First-principles data

Si$_{10}$TaV$_2$W$_2$ in I4/mmm by r2SCAN, from the optical spectrum -> ħω_p (Drude) 3.55 eV
Fe10GaAl5 in I422 by r2SCAN meta-GGA -> ρ$_{calc}$ 6.27 g/cc, signed distance to the hull of all other phases (positive above) 133 meV per atom, cohesion energy 4.30 eV atom⁻¹, DOS at E$_F$ 0.45 per eV per atom
Mo$_3$Ti$_5$ in C2/m by r2SCAN meta-GGA -> ΔH$_f$ -0.1 eV atom⁻¹
Ba$_2$K$_2$O$_3$ in C2/m by Boltzmann equation in r2SCAN -> fraction of the phonon thermal conductivity carried by interband tunneling at 300 K (r2SCAN BTE) 11.94 %, max-to-min anisotropy ratio of the phonon thermal conductivity at 300 K from r²SCAN BTE calculations 2.00, smallest principal value of the lattice thermal conductivity tensor at 300 K from the Boltzmann transport equation with r²SCAN 1.30 W m⁻¹ K⁻¹, mean phonon Γ/ω at 300 K (r2SCAN BTE) 6.22 %, directionally averaged lattice thermal conductivity κ$_L$ at 300 K from the r2SCAN phonon BTE 1.87 W m⁻¹ K⁻¹, average lattice thermal conductivity at 300 K for a grain size of 20 nm (r2SCAN) 1.08 W m⁻¹ K⁻¹
monoclinic digallium triselenide by HSE06 hybrid DFT -> a-axis lattice thermal conductivity at 300 K (BTE, HSE06) 5.56 W m⁻¹ K⁻¹, κ$_{lat}$ along the b axis at 300 K from the phonon Boltzmann equation in HSE06 4.37 W m⁻¹ K⁻¹, κ$_L$,c (300 K, BTE, HSE06) 6.03 W m⁻¹ K⁻¹, phonon mean free path at 50% cumulative lattice thermal conductivity at 300 K (BTE, HSE06) 85.4 nm, mean phonon thermal conductivity κ$_{ph}$ at 300 K for isotopically pure material (Boltzmann transport, HSE06) 5.27 W m⁻¹ K⁻¹, HSE06-BTE ratio of four-phonon to total scattering for heat-conducting modes at T = 300 K 11.0 % [experiment: Ga2Se3 (α, F-43m): thermal conductivity 0.51 W/(m K) (300 K)]
GeLaPRh$_2$ in P4/nmm by r2SCAN meta-GGA -> minimum over directions of the phonon-limited resistivity ρ at 300 K (r2SCAN, with SOC correction if any) 41.07 uOhm cm
KLi2BO3 in Pnma by r2SCAN+rVV10 -> ρ$_{calc}$ 2.32 g/cc, signed distance to the hull of all other phases (positive above) 1 meV per atom, cohesion energy 5.07 eV atom⁻¹ [experiment: density 2.25 g/cm³ (single crystal, calculated from the measured cell, X-ray diffraction)]
CeRuC2 in Amm2 by r2SCAN meta-GGA -> rigidity modulus 56 GPa, modulus of elasticity 151 GPa
AlCuPt$_2$ in P4/mmm by linear response in r2SCAN -> electron-phonon coupling constant 0.17
In$_2$NY$_6$ in Fm$\bar{3}$m by r2SCAN meta-GGA -> calculated energy gap 0.0 eV
MgS$_5$Zn$_4$ in P3m1 by HSE06 hybrid DFT -> calculated minimum direct band gap 3.50 eV
BNbTa (061) in Cmcm by r2SCAN+rVV10 -> surface energy 3.5 J/m^2
Ti4Mn3Pt in Pmmm by r2SCAN meta-GGA -> ΔH$_f$ -0.4 eV atom⁻¹
gallium(III) phosphide by HSE06 hybrid DFT -> calculated energy gap 2.2 eV [experiment: band gap 2.25 eV (zincblende, 300 K)]
Fe$_2$O$_5$Te in P2$_1$/c by r2SCAN+U -> frequency of the lowest Γ-point optical mode 83 cm^-1
A-site-ordered perovskite Cu$_3$Fe$_4$NdO$_{12}$, gap: HSE06, wavelength: 248, period: 100, width: 30, height: 100 by Meep, on r2SCAN+U with the gap of HSE06 -> WGP ER (λ = 248 nm) 29.4 dB, wire-grid polarizer transmittance at 248 nm 54 %